Simulation summary

- Co3Nb2O8 (P-1, No. 2): HSE12s volume 11 A^3/atom